First-principles data

Q: What does ωB97M-V//r2SCAN+rVV10 give for GaMe3 adsorbed on bare α-Al2O3(1-102) (coverage 0.82 per nm², intact) (remark: not checked against measurements)?
A: The adsorption energy, negative when adsorption is favourable is -1.85 eV.

Task: estimate the optB88-vdW//rev-vdW-DF2 result for SiH$_3$N(CH$_3$)$_2$ on Mo$_3$Si(110) with Si termination and an Cl precoverage of 8.9 per nm² (1.35 nm² cell) (remark: the same calculation in rev-vdW-DF2 missed its lab check on clean surfaces).
Answer: surface binding energy of the adsorbate, E$_b$ (negative if bound) -0.54 eV

Task: estimate the r2SCAN+rVV10//rev-vdW-DF2 result for AlH3(N(CH3)3) adsorbed on Al/Sc-terminated Al3Sc(111) precovered with 2.5 Me-amd per nm² (2.03 nm² cell, Me-amd: N,N'-dimethylacetamidinate) (remark: the same calculation in rev-vdW-DF2 missed its lab check on clean surfaces; the layer rearranges into a higher form than its reference, and a lower one may exist; it may split as it lands).
Answer: surface binding energy of the adsorbate, E$_b$ (negative if bound) -1.09 eV

Q: What does r2SCAN+rVV10 give for Hf(NEtMe)4 adsorbed on fluorinated bixbyite Y2O3(111), with 3.1 bridging F per nm² (coverage 0.52 per nm², intact) (remark: not checked against measurements)?
A: The adsorption energy, negative when adsorption is favourable is -2.22 eV.

Task: estimate the r2SCAN+rVV10 result for MoCl5 adsorbed on α-cristobalite SiO2(101) with 4.9 F per nm² (coverage 0.61 per nm², intact) (remark: not checked against measurements).
Answer: adsorption energy, negative when adsorption is favourable -0.51 eV

Q: What does rev-vdW-DF2 give for AlH(CH$_3$)$_2$ on the Al/Rh-terminated (110) surface of RhAl at an initial CH$_2$CHCH$_2$ coverage of 3.0 nm⁻² (1.01 nm² cell) (remark: this method missed its lab check on clean surfaces)?
A: The surface binding energy of the adsorbate, E$_b$ (negative if bound) is -2.39 eV.

Task: estimate the vdW-DF2 result for SiHCl$_3$ on the bare palladium (111) surface (coverage 0.95 per nm², intact) (remark: the same calculation in r2SCAN+rVV10 missed its lab check; at best metastable, as a reacted form is lower in r2SCAN+rVV10).
Answer: adsorption energy, negative when adsorption is favourable -0.49 eV

Q: What does r2SCAN+rVV10//rev-vdW-DF2 give for MoO$_2$Br$_2$ on CO-precovered Mo(321) (7.2 CO/nm²) (1.11 nm² cell) (remark: the same calculation in rev-vdW-DF2 missed its lab check on clean surfaces; the layer rearranges into a higher form than its reference, and a lower one may exist; it may split as it lands)?
A: The surface binding energy of the adsorbate, E$_b$ (negative if bound) is -4.87 eV.

Q: What does optB88-vdW//rev-vdW-DF2 give for CH$_3$ adsorbed on Ir(111) with an Cl precoverage of 7.8 nm⁻² (1.03 nm² cell) (remark: the same calculation in rev-vdW-DF2 missed its lab check on clean surfaces; the layer rearranges into a higher form than its reference, and a lower one may exist; the search may have missed a lower arrangement of the layer)?
A: The surface binding energy of the adsorbate, E$_b$ (negative if bound) is -1.75 eV and the adsorption energy difference from the bare surface (positive if weaker) is 0.45 eV.

Q: What does r2SCAN+rVV10//rev-vdW-DF2 give for AlH2(hfac) adsorbed on Al/Cu-terminated θ-CuAl2(101) (hfac: hexafluoroacetylacetonate) (remark: the same calculation in rev-vdW-DF2 missed its lab check)?
A: The surface binding energy of the adsorbate, E$_b$ (negative if bound) is -2.38 eV and the E$_{form}$ (ref. Al(s), H$_2$O(g), CH$_4$(g), HF(g), H$_2$(g)) is 7.20 eV.

Task: estimate the RPBE//rev-vdW-DF2 result for N$_2$ adsorbed on Ru(0001) precovered with 2,3-dimethylbutadiene at 1.3 molecules per nm² (1.59 nm² cell, dmbd: 2,3-dimethylbutadiene) (remark: the same calculation in rev-vdW-DF2 missed its lab check on clean surfaces).
Answer: surface binding energy of the adsorbate, E$_b$ (negative if bound) -0.27 eV

Q: What does rev-vdW-DF2 give for SiCl4 adsorbed on Ni-terminated δ-Ni2Si(100) (axes b < a < c) precovered with 22.9 Ni per nm² (1.05 nm² cell) (remark: this method missed its lab check on clean surfaces)?
A: The surface binding energy of the adsorbate, E$_b$ (negative if bound) is -0.91 eV and the adsorption energy difference from the bare surface (positive if weaker) is 0.03 eV.

Q: What does r2SCAN+rVV10 give for O3 adsorbed on bare monoclinic ZrO2(001) (coverage 0.93 per nm², intact) (remark: the surface is metastable, as it has a lower form; at best metastable, as a reacted form is lower in r2SCAN+rVV10; a bond of the surface opens)?
A: The adsorption energy, negative when adsorption is favourable is -1.78 eV.

Q: What does optB88-vdW//rev-vdW-DF2 give for AlH$_3$(N(CH$_3$)$_3$) on the Al-termination of NiAl(100) (remark: the same calculation in rev-vdW-DF2 missed its lab check)?
A: The surface binding energy of the adsorbate, E$_b$ (negative if bound) is -2.75 eV and the E$_f$ (vs. Al(s), CH$_4$(g), NH$_3$(g), H$_2$(g)) is -0.37 eV.

Task: estimate the optB88-vdW//rev-vdW-DF2 result for SiH$_3$F bound to the Si-terminated (210) face of HfSi (unit cell with b < c < a) (remark: the same calculation in rev-vdW-DF2 missed its lab check).
Answer: surface binding energy of the adsorbate, E$_b$ (negative if bound) -1.34 eV and ΔE$_{form}$ with HF, SiH$_4$ and H$_2$ gases as the energy reference -2.50 eV

Task: estimate the rev-vdW-DF2//r2SCAN+rVV10 result for WF6 adsorbed on bare tetragonal SrTiO3(001), TiO2-ended (coverage 0.83 per nm², intact) (remark: not checked against measurements; the real surface's reconstruction is left out; at best metastable, as a reacted form is lower in r2SCAN+rVV10).
Answer: adsorption energy, negative when adsorption is favourable -1.99 eV